trigonal NaZnVCl₆ (#163) was studied in r2SCAN+U, where its effective mass of conduction electrons within the a–b plane equals 8.9 m_e and its electron effective mass along c equals 20 m_e.
Within r2SCAN+rVV10, triclinic C₁₁H₈Br₂ (#2) is found to have a m_e* at 7° from [101] of 0.64 m_e, a m_e* at 18° from [101̄] of 5.3 m_e and a m_e* at 12° from the (010) plane normal of 9.0 m_e.